θ-Al2O3 (C2/m), Na migration by the interstitial mechanism, path: the lowest for long-range travel along one line, charge +1 by DFT-PBEsol (remark: not checked against measurements) => diffusion barrier 0.31 eV